Computed values

W(110) (clean surface), surface W atom (bonded to 10 W, and to N of the adsorbate; level with the adsorbate-free surface's top heavy atom; one of 2 alike) beside reacted NH2 (split into NH (on W) and H (on W)), coverage = 0.88/nm2 by PBEsol ΔSCF on r2SCAN+rVV10 geometries (remark: its lab check passed, but had no case like this; other products may be lower) → Fermi-referenced W 4f7/2 XPS binding energy calibrated to a single measured peak 31.23 eV, ΔE_B(W 4f7/2) relative to the substrate line -0.16 eV